Simulation summary

VMo4Ir5 [P4/mmm], (110) surface, 5.8 Å film; DFT-r2SCAN; specific surface energy: 3.39 J m⁻²
tetragonal Ag3Cu2(101) surface [P4/mmm, tetragonal], t_film = 11.1 Å; PET-OMat-S (machine-learned potential); specific surface energy: 1.08 J m⁻²
hexagonal CaAlAsO(11-20) surface [P63mc, hexagonal], t_film = 5.8 Å; DFT (LDA) (remark: doubtful: it includes the strain energy of another functional's geometry); specific surface energy: 1.01 J m⁻²
hexagonal NaIBr2(11-20) surface [P63/mmc, hexagonal], t_film = 4.6 Å; PET-OMat-S (machine-learned potential); specific surface energy: 0.05 J m⁻²
CaAg2TeSe4 [Imma], (110) surface, 14.1 Å film; DFT-r2SCAN; specific surface energy: 0.25 J m⁻²
orthorhombic BaAg2HfSe4(001) surface [I222, orthorhombic], t_film = 8.5 Å; optB88-vdW (remark: doubtful: it includes the strain energy of another functional's geometry); specific surface energy: 0.38 J m⁻²
orthorhombic Au4Al(010) surface [Cmmm, orthorhombic], t_film = 14.6 Å; MS-B86bl (remark: doubtful: it includes the strain energy of another functional's geometry); specific surface energy: 0.99 J m⁻²
trigonal Cs2CaCdI6(10-10) surface [P-3m1, trigonal], t_film = 21.4 Å; DFT-r2SCAN; specific surface energy: 0.07 J m⁻²